Simulation summary

Formula & Functional & Remark & Formation energy (gas-phase references: CH4, H2O, H2) [eV] \\
\hline
COH(ads) on Ir(100) & RPBE//rev-vdW-DF2 & the same calculation in rev-vdW-DF2 missed its lab check & 1.35 \\